DFT results

GeSn3Si2N8 [No. 6]; PBEsol; electron effective mass m* 0.24 m0
PtCdAl4 [R-3m]; PET-OMat-S (machine-learned potential); formation energy from the elements -0.35 eV/atom
SrCuSb [No. 194], neutral copper on the antimony site, supercell of 24 atoms; r2SCAN; average nearest-neighbor outward relaxation at the defect site -0.099 Å; maximum change in position of a host atom 0.099 Å
(001) scheelite-type PbWO4 surface, t_film = 11.6 Å; PET-OMat-S (machine-learned potential); E_surf 0.22 J/m^2
Ga6AsP3Sb2 [No. 1]; PBEsol; directionally averaged hole effective mass (harmonic mean) 0.107 m0; excess enthalpy over a mechanical mixture of Imm2 Ga3As2Sb and Imm2 Ga3P2Sb 1.578 meV per atom
ZrTiSi2O8 [No. 1]; MACE-MPA-0 (machine-learned potential); formation energy from the elements -3.07 eV/atom
(11-20) Pb4SnSe5 surface [No. 166], t_film = 8.6 Å; PBEsol; ionization potential 4.54 eV
AlB2-type ScB2 [P6/mmm], (11-20) surface, 6.3 Å film; PBE (remark: doubtful: it includes the strain energy of another functional's geometry); E_surf 3.05 J/m^2
W2MoSi6 [No. 21]; PBE; min. optical phonon freq. at Γ (imag. as negative) 152.7 1/cm
In3GaSe4 [No. 6], two-dimensional structure, 1-layer slab; r²SCAN+D3(BJ) (remark: doubtful); ionization potential 6.31 eV
HfSSe [No. 164], two-dimensional structure, 4-layer slab; SevenNet-l3i5+D3(BJ) (machine-learned potential); cleavage energy Ecl 0.43 J/m^2
1T-SnSe2 [P-3m1], sheet, 3 layers; HSE06@PBE; calculated min. direct gap 1.505 eV; vs experimental value: bulk SnSe2 (CdI2 type (C6), P-3m1): smallest direct gap 1.62 eV (direct transition, optical absorption)
InAlN2, (010) film, about 12 Å thick (on the ordered crystal's own axes), with Y for the outermost In; PBE; CBM depth below vacuum 2.10 eV
(11-20) InGaAlAs3 surface [No. 156], t_film = 4.2 Å; HSE06@PBE; ionization potential 5.73 eV
In5P3As2 [R3m], (11-20) surface, 4.3 Å film; PBE; ionization potential 5.27 eV
(11-20) MgHgS2 surface [No. 160], t_film = 8.1 Å; HSE06@PBE; ionization potential 6.70 eV
TiMoTe2Se2, two-dimensional structure; revPBE (remark: doubtful: the gap is so narrow that the bands may be crossed or inverted); calculated energy gap 0.08 eV
(010) Ge3STe2 surface [No. 8], t_film = 4.0 Å; HSE06@PBE; ionization potential 4.90 eV
Ba3Al2Si2 [No. 71]; PBE; D(E) averaged from about 0.4 eV below to about 0.4 eV above EF 0.516 states/eV per atom
(010) InGa2Al2As5 surface [No. 44], t_film = 8.1 Å; TPSS; CBM depth below vacuum 4.05 eV
MgLaGa [P31m], neutral Mg vacancy, 27-atom cell, from the pure elements; r2SCAN; energy of formation 1.48 eV
NbMoSe2Te2 [P-6m2], V substituting for Nb, 25% V; vdW-DF; total spin moment per cell 1.545 μB; maximum local spin moment 1.008 μB
CsRbGa2S4 [No. 5]; r2SCAN; calculated energy gap 3.65 eV
TaNbN [No. 157]; PET-MAD-S 1.6 (machine-learned potential); formation energy from the elements -1.05 eV/atom